Calculated properties

When the reaction Ru(Me-amd)* → Ru* + Me-amd* on Ru(0001) (Me-amd: N,N'-dimethylacetamidinate) is calculated with harmonic transition-state theory on RPBE//rev-vdW-DF2, the log10 of the forward rate constant in s⁻¹ (200 °C) is 10.4, the log10 of the forward rate constant in s⁻¹ (300 °C) is 10.8, the log10 of the forward rate constant in s⁻¹ (400 °C) is 11.1 and the log10 of the backward rate constant in s⁻¹ (300 °C, per site at unit coverages) is 8.2.